Computed values

Q: What does DFT-LDA give for a tetragonal Sc-Ru-Al compound Sc$_5$RuAl$_4$(110) slab [P4/mmm] (7.0-Å-thick slab)?
A: The electronic density of states near the Fermi level (within about 0.2 eV) is 0.942 states/eV per atom.

Q: What does GAM give for the (11-20) surface of V2CGe [P63/mmc] (7.4 Å film)?
A: The electronic density of states near the Fermi level (within about 0.2 eV) is 0.844 states/eV per atom.

Q: What does HSE03 give for monoclinic Fe-Ni compound Fe$_5$Ni [C2/m] (remark: not the ground state)?
A: The electronic density of states near the Fermi level (within about 0.2 eV) is 0.438 states/eV per atom, the spin polarization P close to the Fermi level is -56.73 % and the largest atomic spin magnetic moment is 2.948 μ_B.

Q: What does AM05 give for a trigonal Ag-Cu-In compound Ag$_4$CuIn(11$\bar{2}$0) slab [P3m1] (4.4-Å-thick slab) (remark: doubtful)?
A: The electronic density of states near the Fermi level (within about 0.2 eV) is 0.324 states/eV per atom.

Task: estimate the r2SCAN+D3(BJ) result for tetragonal Hf$_5$N$_4$ (hafnium nitride) [I4/m].
Answer: electronic density of states near the Fermi level (within about 0.2 eV) 0.411 states/eV per atom

Task: estimate the r2SCAN meta-GGA result for a (101)-oriented surface of tetragonal Sc$_2$BiO$_2$ (scandium bismuth oxide) [I4/mmm] (3.5-Å-thick slab).
Answer: electronic density of states near the Fermi level (within about 0.2 eV) 0.293 states/eV per atom

Q: What does v2-sregTM give for hexagonal Hf$_4$C$_2$AsSe [P$\bar{6}$m2]?
A: The electronic density of states near the Fermi level (within about 0.2 eV) is 0.326 states/eV per atom.

Task: estimate the DFT (PBEsol) result for the (11-20) surface of MoRu7 [P-6m2] (6.8 Å film).
Answer: electronic density of states near the Fermi level (within about 0.2 eV) 1.369 states/eV per atom

Task: estimate the HSE06 hybrid DFT result for a film, in (101) orientation, of Mg$_2$Pt$_4$Pd$_2$B (magnesium platinum palladium boride) (roughly 9 Å in thickness, a {111} face of the cubic parent, outermost magnesium substituted with mercury) (remark: doubtful).
Answer: electronic density of states near the Fermi level (within about 0.2 eV) 0.310 states/eV per atom

Task: estimate the SCAN+rVV10 result for monoclinic Ta$_2$Te$_3$ (tantalum telluride) [P2$_1$/m].
Answer: electronic density of states near the Fermi level (within about 0.2 eV) 0.346 states/eV per atom

Task: estimate the MS-B86bl result for a rhombohedral V-W-Mo compound V$_2$WMo$_2$(0001) slab [R$\bar{3}$m] (13.3-Å-thick slab).
Answer: electronic density of states near the Fermi level (within about 0.2 eV) 0.712 states/eV per atom

Task: estimate the PBEsol+SOC result for a tetragonal Ni-Fe compound NiFe(001) slab [I4$_1$/amd] (12.4-Å-thick slab) (remark: doubtful).
Answer: electronic density of states near the Fermi level (within about 0.2 eV) 1.046 states/eV per atom

Q: What does EV93 give for a (010)-oriented surface of orthorhombic Ni$_2$B (nickel boride) [Pnma] (9.6-Å-thick slab)?
A: The electronic density of states near the Fermi level (within about 0.2 eV) is 0.560 states/eV per atom.

Q: What does HSE06 hybrid DFT give for a monoclinic La-Ir-Pt compound La$_3$IrPt(001) slab [C2/m] (9.4-Å-thick slab)?
A: The electronic density of states near the Fermi level (within about 0.2 eV) is 0.596 states/eV per atom.

Q: What does HSE03 give for a (001)-oriented surface of orthorhombic Ba$_2$IrO$_3$ (barium iridium oxide) [Immm] (13.3-Å-thick slab)?
A: The electronic density of states near the Fermi level (within about 0.2 eV) is 0.251 states/eV per atom.

Q: What does HISS give for a (001)-oriented surface of orthorhombic Y$_2$InN (yttrium indium nitride) [Cmcm] (12.0-Å-thick slab)?
A: The electronic density of states near the Fermi level (within about 0.2 eV) is 0.458 states/eV per atom.